## Gd₆Ti₂B₅ [R-3m]
PBE+U results
maximum site-projected spin moment: 7.000 μB

## WMoO₆ [P4mm]
PET-OMAD-S (machine-learned potential) results
remark: without LO-TO splitting
maximum zone-center phonon frequency (no LO-TO splitting): 997 cm⁻¹

## In3GaAl2N6 [Cm], +1% biaxial strain in the (100) plane
PBE results
a: 12.30 angstrom
unit-cell parameter b: 3.381 angstrom
cell parameter along the c axis: 8.108 angstrom
density: 5.643 g/cm³
mean nearest-neighbor separation: 2.002 angstrom
d_min(Al–first shell): 1.895 angstrom

## InAl₄As₃Sb₂ [R3m]
PET-OMat-S (machine-learned potential) results
heat of formation: -0.27 eV per atom